First-principles data

formula & symmetry & method & average volume per atom [Å3/atom] \\
\hline
CaCdO2 & P3_121, No. 152 & PBEsol0+SOC & 15.7 \\